First-principles data

Q: What does r2SCAN+rVV10 give for a (010)-oriented surface of AlCs₆Sb₃ (space group P2₁/m, #11) (slab thickness = 6.4 Å)?
A: The conduction band minimum below the vacuum level is 1.39 eV.

Task: estimate the r2SCAN result for a (100)-oriented surface of ordered Na₀.₈Li₀.₂I (space group Immm, #71) (slab thickness = 8.9 Å).
Answer: conduction band minimum below the vacuum level 1.91 eV

Task: estimate the r2SCAN result for a (11-20)-oriented surface of ordered In₀.₅Ga₀.₅O (space group R-3m, #166) (slab thickness = 9.0 Å).
Answer: conduction band minimum below the vacuum level 4.22 eV

Q: What does LDA give for a (010)-oriented surface of Ge₂Sb₂SeTe₄ (space group Cm, #8) (slab thickness = 8.9 Å)?
A: The conduction band minimum below the vacuum level is 4.63 eV.

Q: What does r2SCAN give for a (010)-oriented surface of BiMnS₂Cl (space group Pnma, #62) (slab thickness = 3.8 Å) (remark: not the ground state)?
A: The conduction band minimum below the vacuum level is 4.09 eV.

Task: estimate the HSE06+D3(BJ) result for a 2D sheet of HfSeHBr (space group R3m, #160) (number of layers: 3) (remark: doubtful).
Answer: conduction band minimum below the vacuum level 6.26 eV

Q: What does PBEsol give for a (010)-oriented surface of GeSi₅ (space group Pmn2₁, #31) (hydrogen-terminated film, 11.6 Å thick)?
A: The conduction band minimum below the vacuum level is 3.82 eV.

Task: estimate the LDA result for the (001) surface of KLiO (space group Cmce) (12.8 Å film).
Answer: conduction band minimum below the vacuum level 2.57 eV

Q: What does PBEsol give for a (11-20)-oriented surface of TiSiC₂ (space group P3m1, #156) (slab thickness = 9.7 Å)?
A: The conduction band minimum below the vacuum level is 3.37 eV.

Task: estimate the r2SCAN result for a (001)-oriented surface of GaHg₂CsSe₄ (space group I222, #23) (slab thickness = 13.7 Å).
Answer: conduction band minimum below the vacuum level 3.87 eV

Q: What does optB86b-vdW give for a (100)-oriented surface of SnIrSe (space group P2₁/c, #14) (slab thickness = 11.8 Å)?
A: The conduction band minimum below the vacuum level is 4.23 eV.

Q: What does HSE06 give for a (010)-oriented surface of BeMgSe₂ (space group Cm, #8) (slab thickness = 7.7 Å)?
A: The conduction band minimum below the vacuum level is 2.73 eV.

Task: estimate the TM result for the (110) surface of Cs2HfCl4Br2 (space group C2/m) (12.7 Å film).
Answer: conduction band minimum below the vacuum level 2.18 eV

Task: estimate the HSEsol result for a (111)-oriented surface of CeCs₂I₆ (space group Fm-3m, #225) (slab thickness = 20.3 Å).
Answer: conduction band minimum below the vacuum level 4.51 eV

Task: estimate the HSE06 result for a (10-11)-oriented surface of Mn₂SrF₆ (space group P-31m, #162) (slab thickness = 10.5 Å).
Answer: conduction band minimum below the vacuum level 2.02 eV

Q: What does r2SCAN+D3(BJ) give for a 2D sheet of ScSbSe₂Te (space group Cm, #8) (number of layers: 2) (remark: doubtful)?
A: The conduction band minimum below the vacuum level is 4.50 eV.

Task: estimate the HSE12+SOC result for the (11-20) surface of KNaHg2Br6 (space group R-3) (14.2 Å film).
Answer: conduction band minimum below the vacuum level 3.68 eV

Task: estimate the WC result for the (11-20) surface of B3P2As (space group P3m1) (9.8 Å film).
Answer: conduction band minimum below the vacuum level 4.82 eV

Task: estimate the rVV10 result for a 2D sheet of SnZrS₂Se₂ (space group Pmn2₁, #31) (number of layers: 3) (remark: doubtful).
Answer: conduction band minimum below the vacuum level 6.18 eV

Task: estimate the HSE06 result for a (010)-oriented surface of ZnBeS₂ (space group Pmn2₁, #31) (slab thickness = 14.5 Å).
Answer: conduction band minimum below the vacuum level 2.69 eV

Task: estimate the r2SCAN+rVV10 result for the (110) surface of PtNiSb4 (space group P2/m) (6.3 Å film).
Answer: conduction band minimum below the vacuum level 4.58 eV

Q: What does HSE06 give for the (100) surface of Hg3STe2 (space group Imm2) (6.7 Å film)?
A: The conduction band minimum below the vacuum level is 4.09 eV.

Q: What does r2SCAN+rVV10 give for a (001)-oriented surface of ordered Sc₀.₅Al₀.₅N (space group P4/nmm, #129) (slab thickness = 8.4 Å)?
A: The conduction band minimum below the vacuum level is 2.02 eV.

Q: What does N12 give for the (010) surface of Bi3SbSe6 (space group P21/m) (4.1 Å film)?
A: The conduction band minimum below the vacuum level is 3.46 eV.